With HSE06 on r2SCAN geometries, we obtain for an In atom (bonded to 5 O and 2 H; to 6 O without the defect; 2.04 Å from the defect) at an O vacancy holding two H (charge 0; as two H on metals; the missing O was bonded to 2 In and 2 Ga; nearest metals In at 1.9 Å, Ga at 2.1 Å, In at 2.1 Å, Ga at 2.9 Å and Ga at 3.4 Å) in amorphous ternary oxide containing indium and gallium in a mole ratio of 2 to 1 (remark: such values missed their lab check, which had only other elements; a learned potential made the glass; includes a lasting rearrangement of the glass) a quadrupole coupling constant C_Q of ¹¹⁵In of 204 MHz.

Calculations on substitutional silver on an tungsten site in a-W64B20N16 (averaged over the different sites) with RPBE on r2SCAN geometries (remark: not checked against measurements; a learned potential made the glass; only 2 sites gave a value; sites were chosen for an easy hop of the host's atom) yield a solute–vacancy binding energy for an adjacent W vacancy (positive = attraction) of 0.88 eV, a barrier to jump into a neighbouring W vacancy of 0.15 eV and a relative activation energy for vacancy hopping vs W (barrier difference less binding) of -1.43 eV.

Calculations on Mn_{Ge} in diamond-cubic Ge (charge q = 0, 2S = 3, n_def = 1×10²⁰ cm⁻³) with r2SCAN + T-matrix and Boltzmann transport (remark: this method missed its lab check; leaves out scattering by the defect's spin or reorientation) yield a ⟨τph-def⁻¹⟩ at 0.5 THz (IFC perturbation only) of 0.22 ns⁻¹, a ⟨τph-def⁻¹⟩ at 1 THz (IFC perturbation only) of 5.4 ns⁻¹, a ⟨τph-def⁻¹⟩ at 1.5 THz (IFC perturbation only) of 94 ns⁻¹, a ⟨τph-def⁻¹⟩ at 2 THz (IFC perturbation only) of 110 ns⁻¹, a ⟨τph-def⁻¹⟩ at 3 THz (IFC perturbation only) of 71 ns⁻¹ and a ⟨τph-def⁻¹⟩ at 4 THz (IFC perturbation only) of 16 ns⁻¹.

With ωB97X-D3(BJ), we obtain for the transition state of the gas-phase oxidative addition Rh(C2H4)2(acac) + HI → RhH(C2H4)2(acac)I (singlet path; acac: acetylacetonate) a magnitude of the imaginary wavenumber of 153 cm⁻¹ and a net Hirshfeld charge on the first reactant moiety of 0.17 e.

Calculations on Al_{Sc}-H_{i} in bixbyite Sc2O3 (lowest formation energy configuration for each q) with DFT-HSE06 (remark: not checked against measurements) yield a relaxation volume in charge state +1 with the Fermi level at the valence band maximum of -5.7 Å^3, a defect relaxation volume in charge state +1 at EF = E_CBM of -4.4 Å^3, a biaxial strain coefficient of the defect formation energy ((001) plane, tensile positive), lowest value over all orientations, charge state +1, Fermi energy at the valence-band edge of 48 meV/%, a (dE_f/dε_∥)_max over orientations, (001) biaxial strain, tension positive, q = +1, EF = E_VBM of 109 meV/%, a rate of change of the formation energy with uniaxial-stress tensile strain along [110], q = +1, Fermi energy at the valence band edge, lowest value over orientations of 3 meV/% and a max ∂E_form/∂ε for [110] uniaxial stress, tension positive, maximum taken over orientations, charge state q = +1, εF = VBM of 45 meV/%.

Calculations on a Si vacancy near the interface of nitrided SiO2 on Si(110) (8.4 Å into the Si from interface 1, at a site bonded to 4 Si) with TASK (remark: one site in one model; one charge is only metastable; the same calculation in HSE06 missed its lab check) yield a +2/+1 CTL with respect to the VBM of Si of -0.37 eV and a +1/0 CTL with respect to the VBM of Si of -0.15 eV.

With harmonic transition-state theory on RPBE//rev-vdW-DF2, we obtain for the surface step CoCl2* + SiI3* → CoCl* + SiClI3* on the Co/Si-terminated (110) face of CoSi2 (remark: close to its periodic image, so may depend on the cell's size; only an estimate, as no saddle converged) a log10 of the forward rate coefficient in s⁻¹ per surface site at 200 °C, for unit coverages of the reactants of 0.8, a log10 of the forward rate coefficient in s⁻¹ per surface site at 300 °C, for unit coverages of the reactants of 3.0, a log10 of the forward rate coefficient in s⁻¹ per surface site at 400 °C, for unit coverages of the reactants of 4.6 and a log10 of the backward rate constant in site⁻¹ s⁻¹ at 300 °C and unit coverages of 4.3.

With HSE06 on r2SCAN geometries, we obtain for an O atom (bonded to 1 In and 2 Zn; 2.88 Å from the defect) at an O vacancy (charge +2; the missing O was bonded to 2 In and 2 Zn; nearest metals Zn at 2.4 Å, In at 2.5 Å, Zn at 2.7 Å, In at 2.8 Å and Zn at 2.9 Å) in amorphous ternary oxide containing indium and zinc in a mole ratio of 1 to 1 (remark: such values missed their lab check; a learned potential made the glass) a ¹⁷O quadrupolar coupling constant C_Q of 3.46 MHz.

Calculations on a Ga atom (neighbours O at 1.88, 1.93, 1.97, 2.02 and 2.24 Å; nearest metal Ga at 2.70 Å; 3.68 Å from the defect) at an O vacancy (charge +2; the missing O was bonded to 3 Ga; nearest metals Ga at 1.7 Å, Ga at 2.0 Å, Ga at 2.8 Å, Ga at 3.3 Å and Ga at 3.3 Å) in non-crystalline Ga2O3 with LAK ΔSCF on r2SCAN geometries (remark: not checked against measurements; a learned potential made the glass; includes a lasting rearrangement of the glass; without the cell's charged background, about 0.2 eV higher per unit of positive charge) yield an EB(Ga 2p) − ⟨EB(Ga 2p, defect-free film)⟩ of 0.75 eV.

Calculations on the elementary step SiHCl3* → SiHCl2* + Cl* on the F-precovered (5.1 per nm²) Si-terminated IrSi(011) surface, axes b < a < c (lateral cell area: 1.57 nm²) with harmonic transition-state theory on rev-vdW-DF2 (remark: this method missed its lab check on clean surfaces' barriers; the saddle has no imaginary mode on a rigid slab; the saddle is mainly another motion than the bond's breaking) yield a log10 of the rate constant of the forward reaction in s⁻¹ at 200 °C of 1.2, a log10 of the rate constant of the forward reaction in s⁻¹ at 300 °C of 3.0, a log10 of the rate constant of the forward reaction in s⁻¹ at 400 °C of 4.2, a log10 of the backward rate constant in site⁻¹ s⁻¹ at 300 °C and unit coverages of -1.0 and a log10 of the unblocked reaction probability per gas-surface encounter at 300 °C (no blocking by the layer) of -9.5.

Calculations on an antiparallel bilayer of GaSe-type AlSe on HfSe2 midway between AbC AccA and AbC BaaB stacking (sites labeled bottom to top, uppercase for anions and lowercase for cations, strained to the same lattice parameter) with rev-vdW-DF2 (remark: not checked against measurements; sensitive to the choice of valence shells) yield an energy relative to AbC AccA stacking of 20.25 meV per unit cell and an interlayer distance between facing atomic planes of 3.275 Å.

With CCSD(T)//ωB97X-D3(BJ), we obtain for the gas-phase ion-pair formation e⁻ + LaEt2(NH2) → LaEt2⁺ + NH2⁻ + e⁻ (remark: not checked against measurements) a thermochemical threshold at 0 K of 8.00 eV.

With HSE06 at r2SCAN's lattice, we obtain for N_{O}-Vac_{O} in wurtzite ZnO (charge +1, Cs symmetry, local vibrational mode: the 2nd highest of 3 found about its light atoms) (remark: its lab check passed, but had no case like this; may lie within the host's longitudinal optical band) a wave number within the harmonic approximation of 621 cm⁻¹.

Calculations on the molecular O2 interstitial defect in amorphous InZnO (In/Zn = 1/2) (at a site beside a void where it rests at charge 0 as a triplet O2 molecule, with O bonded to Zn at 2.25 Å, Zn at 2.41 Å, and O bonded to no metal) with HISS (remark: a learned potential made the glass; not checked against measurements, and a related check on crystals missed; one site in one model; includes a lasting rearrangement of the glass) yield a charge-state transition level (-/2-) under the CBM of 0.82 eV.

Calculations on Pd on Ti's site in rutile TiO2 [P42/mnm] (charge +2, spin 1, about Cs symmetry, nucleus: Pd with 6 O at 1.94 to 1.97 Å, part of the defect, 1.94 Å from the atom with the most spin) with r2SCAN on HSE06 geometries (remark: a lower, rearranged state exists) yield an atomic spin population (Voronoi partitioning) of 0.218 electrons.

With TASK, we obtain for an O vacancy near the interface of monoclinic ZrO2(001) on amorphous SiO2 (1.8 Å into the monoclinic ZrO2 from interface 2, at a site bonded to 3 Zr) (remark: one site in one model; not converged with the cell's size; the same calculation in HSE06 missed its lab check) a Fermi level above the monoclinic ZrO2 VBM at which charge states +2 and +1 have equal formation energy of 3.70 eV.